Calculated properties

Calculations on the W-for-In substitution in the near-interface region of an a-Al₂O₃/bixbyite In₂O₃(001) stack (located in bixbyite-type In₂O₃ at a distance of 6.6 Å from interface 1) with HISS (remark: one site in one model; shallow levels aren't counted) yield a stable charge state with the Fermi level at the valence band maximum of bixbyite In₂O₃ of 3 e and a thermodynamically stable charge state q at E_F = E_c of bixbyite In₂O₃ of 2 e.